clean GaAs(110), reaction N2H4 → NHNH2* + H* (dissociative adsorption), surface supercell of 1.35 nm²
functional: RPBE//r2SCAN+rVV10
remark: r2SCAN+rVV10 missed its lab check on barriers
surface reaction barrier from the adsorbed reactant, E_act: 1.99 eV
relative energy of the transition state (zero = separated reactants): 1.29 eV
reverse activation energy: 0.93 eV

O2 dissociation (O2* → 2 O*) on Rh(111) with 9.9 preadsorbed CO per nm², A = 1.01 nm²
functional: rev-vdW-DF2
O···O distance in the TS, breaking bond: 1.71 Å
imaginary frequency of the transition state (magnitude, rigid slab): 395 cm^-1
transition-state net Bader charge of the adsorbate: -0.85 e
ZPE difference between transition state and initial state: -0.03 eV

one O atom on free-standing monolayer h-BN with a single B vacancy whose 3 rim atoms are replaced by O
functional: rev-vdW-DF2 on r2SCAN+rVV10 geometries
remark: r2SCAN+rVV10 missed the one such barrier measured; bonds of the sheet break open; changing places with one of the sheet's atoms may be far easier; partly strain, at r2SCAN+rVV10's lattice constant
E_a for sheet penetration from the landing site: 1.06 eV
transition-state energy E_TS for penetration (isolated-atom reference): -1.03 eV
through-sheet TS energy relative to ½ O2: 2.04 eV
transmission transition-state energy referenced to the adsorbed atom on the undefected layer: 0.91 eV

reaction Al(CH3CH(CH2)CH3)I* → Al(CH3CH(CH2)CH3)* + I* on Al/Cu-terminated η2-CuAl(001) (axes b < c < a)
functional: harmonic transition-state theory on RPBE//rev-vdW-DF2
base-10 logarithm of the forward reaction rate constant in s⁻¹ at 200 °C: 10.0
base-10 logarithm of the forward reaction rate constant in s⁻¹ at 300 °C: 10.4
base-10 logarithm of the forward reaction rate constant in s⁻¹ at 400 °C: 10.7
300 °C reverse rate constant per site at unit coverages, log10(k/s⁻¹): 8.9

baddeleyite (zirconium oxide), point defect Se_O, O site with Zr coordination number 3 and average bond distance 2.09 Å, supercell moment 0 μB for charge +2, 1 μB for charge +1, metastable atomic arrangement for charge +2
functional: r2SCAN
remark: it has rearranged away from the named sites; one charge is never the lowest (negative U); from an extrapolated curve; such barriers missed their lab check, and real ones can be far lower
height of the crossing point above the initial-state minimum in the configuration coordinate diagram, electron capture at q = +2: 0.05 eV

hydroxylated monoclinic HfO2(-111), with 2.3 terminal OH and 2.3 bridging OH per nm², reaction O-H* + WCl5 → O-WCl4* + HCl (first ligand exchange), 1.31 nm² cell
functional: r2SCAN+rVV10
product-state bond length of the newly formed W–O bond: 2.22 Å

Al(iPr-amd)(C2H5) adsorbed on Al/Cu-terminated θ-CuAl2(101), iPr-amd: N,N'-diisopropylacetamidinate
functional: r2SCAN+rVV10//rev-vdW-DF2
remark: the same calculation in rev-vdW-DF2 missed its lab check
formation energy (reference phases: Al(s), CH4(g), NH3(g), H2(g)): 6.40 eV

bare rutile SnO2(110), ordered monolayer of the sulfonic acid C10H5F17O3S (R-SO3H → RSO3* + H*, R = 1H,1H,2H,2H-perfluorodecyl, H* on a surface anion), 1.86 × 10¹⁴ molecules/cm², 2 per cell
functional: rev-vdW-DF2
remark: not checked against measurements; sensitive to the slab's thickness
energy change per molecule on reaction of the gas with the uncoated surface (negative if energy is released): -3.60 eV
monolayer formation energy per unit area from the uncoated surface and the gas (negative if favourable): -6.7 eV/nm²

hydroxylated (101) face of α-cristobalite SiO2 with 4.9 OH nm⁻² present as single silanols, band of the bend of OH bonded to Si (mixed with the bend of OH bonded to Mo; Mo-O stretch of O bonded to Mo; the higher in wavenumber of 2 such; one mode per cell) at the reacting site after the step O-MoOCl3* + H2O → O-MoOCl2(OH)* + HCl (earlier: MoOCl4 binds at O-H and loses Cl as HCl), simulation cell of 1.6 nm²
functional: r2SCAN+rVV10
remark: not checked against measurements; the product may have lower forms
infrared intensity I_⊥ (per cell, field perpendicular to the surface plane): 500 km/mol

Mo [Im-3m], H-S pair (interstitial H and S on Mo's site), 108-site supercell, 2.95 Å apart, sharing no host neighbours, H beside 4 Mo
functional: PBEsol on rescaled r2SCAN geometries
remark: not checked against measurements
binding energy of the complex (positive if association is favoured): 0.202 eV

bare Ir(111), band of the bend of IrH bonded to 9 Ir and Si (the higher in wavenumber of 2 such; one mode per cell) at the reacting site after the step SiH3* → SiH2* + H* (earlier: SiH4 dissociates at its bond to H), 1.0 nm² cell
functional: PBEsol
remark: not checked against measurements; one H had left the Si atom beforehand, which the equation doesn't show; the product may have lower forms
infrared intensity I_⊥ (per cell, field perpendicular to the surface plane): 0.3 km/mol

c-boron nitride, substitutional vanadium impurity at the boron site, charge 0, spin 1, about Td symmetry, nucleus: B with 4 N at 1.55 to 1.57 Å, 4.44 Å from the atom with the most spin, mean of 12 alike
functional: HSE06
C_Q(¹¹B): -0.10 MHz
site spin magnetisation (Voronoi-cell integration): 0.000 electrons

perovskite-type SrHfO3 in which germanium replaces 1 of the hafnium atoms in 8 formula units, P-1, stress-free, axes a_pc ≤ b_pc ≤ c_pc
functional: PBEsol
remark: not checked against measurements; functionals give different space groups
a-axis length: 4.037 Å
lattice parameter b: 4.041 Å
unit cell parameter c: 4.043 Å
volume per formula unit: 65.96 Å^3
⟨B–X–B⟩ angle (B = octahedral cation, X = bridging anion): 159.1 degrees
greatest deviation of any interaxial angle from 90°: 0.1 degrees

amorphous InGaO_x (In/Ga = 1/1), In atom (bonded to 6 O at 2.10 to 2.24 Å), defect-free, melt-quenched sample 8
functional: r2SCAN with semicore states
remark: such values missed their lab check, which had only other elements; a learned potential made the glass
¹¹⁵In nuclear quadrupole coupling constant (C_Q): -107 MHz

(Zn, W)-codoped w-GaN with Zn on 37.5% and W on 12.5% of cation sites, cell and ions relaxed to zero stress, single Ga24Zn18W6N48 SQS cell
functional: r2SCAN
remark: not checked against measurements
cell length a: 3.255 Å
c lattice parameter: 5.255 Å

β-Si3N4(0001) with 6.0 NH2 and 6.0 NH per nm², etch step (*N)2SnF2 + HF(g) + H2O(g) → (*N)SnF3···*NH + H2O(g) (HF adding across the Sn-N back bond, with H2O as the proton's relay; once the site has reacted with 1 HF; Sn in place of the reacting Si atom; the site also has a dative bond to *NH2), 1.50 nm² cell
functional: RPBE//r2SCAN+rVV10
remark: not checked against measurements
ΔE_rxn with reactants and products at infinite separation: -0.19 eV
ΔE (separated reactants → adsorbed products): -0.47 eV
E_des of the gaseous product: 0.28 eV

fluorinated wurtzite ZnO(10-10), with 11.9 F per nm², C atom (bonded to 2 O and C) of intact adsorbed acetic acid, coverage 0.75 per nm²
functional: r2SCAN on r2SCAN+rVV10 geometries
remark: the surface is metastable, as it has a lower form; less sure, as electrons probably drifted into a level that the hole pulls down
atoms-in-molecules (AIM) charge on C with the core vacancy present and its charge counted: 0.45 e
screening electrons gained by the adsorbate with the core hole (Bader count, which overstates charge transfer): 0.26

tungsten carbide (WC) [P-6m2], WC-type, (11-22)[-1-123] shear, other stress components relaxed
functional: PBEsol
true stress in shear at 21% strain: 67.9 GPa
true stress in shear at 24.5% strain: 74.2 GPa
true stress in shear at 28% strain: 76.7 GPa
true stress in shear at 31.5% strain: 76.0 GPa
true stress in shear at 35% strain: 65.9 GPa

cyclo-C(CH2CH3)(SiI)CHCHCHCH_ads at the Co/Si-terminated CoSi2(110) surface
functional: rev-vdW-DF2
net atoms-in-molecules (AIM) charge of the adsorbate: -0.90 e
work function change upon adsorption at one adsorbate per 1.21 nm²: -0.72 eV
highest harmonic wavenumber of the adsorbate: 3091 cm^-1

Al2O3 (amorphous, 7.2 surface OH per nm²), C atom (bonded to 2 H, N and C; one of 4 alike) of intact adsorbed Zr(NEtMe)4, adsorbed at an areal density of 0.45/nm²
functional: r2SCAN ΔSCF on r2SCAN+rVV10 geometries
remark: its lab check passed, but had no case like this; one small patch, and a learned potential made the glass; the surface is metastable, as it has a lower form; at best metastable, as a reacted form is lower; a bond of the surface opens
C 1s core ionization energy (relative to the vacuum level of the surface with no adsorbate, calibrated using one experimental peak): 290.72 eV

amorphous GaZnO_x (Ga/Zn = 2/1), Ga atom (bonded to 4 O; 3.60 Å from the defect) at an O vacancy holding one H (charge -1; as H on metal; the missing O was bonded to 3 Ga; nearest metals Ga at 1.5 Å, Ga at 1.7 Å, Ga at 2.1 Å, Zn at 3.6 Å and Ga at 3.6 Å)
functional: r2SCAN
remark: such values missed their lab check; a learned potential made the glass; metals trap two of the electrons
nuclear quadrupole coupling constant C_Q of ⁷¹Ga: -11.7 MHz
η (EFG): 0.72

the aqueous cleavage of the Si-N bond of Si(NH2)(OH)2-NH2 (a cluster model of silicon nitride) by OH⁻ with N(CH3)4⁺, 3 further explicit waters, etchant at 1 mol/L, its parts already together, associative path
functional: PBE0-D3(BJ)/SMD//B3LYP-D4
remark: this method missed its lab check
Gibbs free energy of the product complex relative to the separated reactants at 25 °C: -58.5 kJ/mol

cyclo-CCHCHCHCHCH_ads at the Al/Ru-terminated RuAl(110) surface
functional: r2SCAN+rVV10//rev-vdW-DF2
remark: the same calculation in rev-vdW-DF2 missed its lab check; the slab's lower magnetic state isn't used
reaction energy of formation from gaseous CH4 and gaseous H2: 6.21 eV

InGaZnO4 (amorphous, 6.9 surface OH per nm²), Cl atom (in BCl; bonded to B) of the adsorbed product of the step O-H* + O-BCl2* → (O)2BCl* + HCl (earlier: BCl3 binds at O-H and loses Cl as HCl), adsorbed at an areal density of 0.86/nm²
functional: r2SCAN+rVV10
remark: one small patch, and a learned potential made the glass; the surface is metastable, as it has a lower form; the product may have lower forms
d_Cl-B: 1.83 Å
Δz above the uppermost heavy atom of the adsorbate-free surface: 1.5 Å

cubic yttrium(III) oxide, (Zr_Y–V_Y) defect complex, charge -1, spin 1/2, on the Y site with 6 O at a mean 2.28 Å and the Y site with 6 O at a mean 2.28 Å, about C1 symmetry, nucleus: O with 3 Y at 2.28 to 2.40 Å, with the most spin
functional: r2SCAN on HSE06 geometries
remark: this charge is never the stable one
quadrupolar coupling constant χ of oxygen-17: -14.2 MHz
site spin magnetisation (Voronoi-cell integration): 0.788 electrons

TiN(111), with a full layer of O in the places of the next N, and H on one O in three, reaction O-H* + TiCl4 → O-TiCl3* + HCl (first ligand exchange), surface supercell of 0.93 nm²
functional: transition-state theory on r2SCAN+rVV10
remark: this method missed its lab check on barriers; a structure isn't fully relaxed
log10 of the reaction rate per free site in s⁻¹ from the gas at 1 Torr and 400 °C: 4.2
log10 k (s⁻¹) for barrier crossing from the adsorbed state, 100 °C: 7.3
log10 k (s⁻¹) for barrier crossing from the adsorbed state, 200 °C: 8.6
log10 k (s⁻¹) for barrier crossing from the adsorbed state, 300 °C: 9.5
log10 k (s⁻¹) for barrier crossing from the adsorbed state, 400 °C: 10.1

reaction HfHCp(NH)Cl* → HfHCpCl* + NH* on Hf/N-terminated HfN(100)
functional: harmonic transition-state theory on optB88-vdW//rev-vdW-DF2
remark: the same calculation in rev-vdW-DF2 missed its lab check on barriers
base-10 logarithm of the forward reaction rate constant in s⁻¹ at 200 °C: -4.9
base-10 logarithm of the forward reaction rate constant in s⁻¹ at 300 °C: -1.8
base-10 logarithm of the forward reaction rate constant in s⁻¹ at 400 °C: 0.4
300 °C reverse rate constant per site at unit coverages, log10(k/s⁻¹): 9.8

4H-silicon carbide, (C_i–O_i) defect complex, 4H polytype, charge -1, Cs symmetry, local vibrational mode: the 2nd highest of 5 found about its light atoms
functional: PBEsol at r2SCAN's lattice
harmonic frequency ω: 1031 cm^-1

rock-salt MgO supercell with 8 of its 16 Mg atoms replaced by Zn, single quasirandom supercell with P1 symmetry at zero stress
functional: DD-PBE0 on r2SCAN+rVV10 geometries
remark: not checked against measurements
calculated energy gap: 4.60 eV

bare RuO2(110), ordered monolayer of the alcohol C4H10O (R-OH → RO* + H*, R = butyl, H* on a surface anion), 5.1 molecules per nm², 2 per cell
functional: optB88-vdW on rev-vdW-DF2 geometries
remark: this kind of calculation missed its lab check; r2SCAN+rVV10's magnetism here may be an artefact; such changes were mostly too negative; noisy by about 0.05 eV; protons moved, so the layer isn't quite the equation's product; without spin, though the layer may be magnetic
coating-induced work function change: -1.38 eV

aqueous cleavage of the Si-N bond of Si(OH)2F-NHSiH3 (a cluster model of silicon nitride) by the HO2⁻ anion with its O-O bond intact, 3 additional explicit H₂O, etchant at 1 mol L⁻¹, associative reaction path
functional: ωB97M-V/SMD//B3LYP-D4
remark: this method missed its lab check; in ωB97M-V/SMD it lies below a neighboring minimum, so is no barrier from that side
ΔG‡(TS2, H transfer) measured from the separated reactants at 25 °C: 8.2 kJ/mol

amorphous InGaO_x (In/Ga = 1/2), O atom (bonded to 1 In and 3 Ga; 2.49 Å from the defect) at an O vacancy holding two H (charge 0; as two H on metals; the missing O was bonded to 1 In and 2 Ga; nearest metals Ga at 2.0 Å, Ga at 2.2 Å, In at 2.3 Å, Ga at 2.8 Å and Ga at 3.5 Å)
functional: r2SCAN
remark: not checked against measurements; a learned potential made the glass; with the core hole its sign may differ
O 1s binding energy shift without final-state effects, relative to the O average in the defect-free film: 0.44 eV
initial-state chemical shift of the O 1s XPS binding energy from the same atom's defect-free value: -0.14 eV